First-principles data

r²SCAN with semicore states gives an O atom (bonded to 1 In, 2 Ga and 1 Zn at 1.88 to 2.45 Å) in non-crystalline InGaZnO₄ formed by cooling at 3 kelvin per picosecond (defect-free, quenched sample 1) (remark: such values missed their lab check; a learned potential made the glass) a ¹⁷O quadrupolar coupling constant C_Q of -5.10 MHz.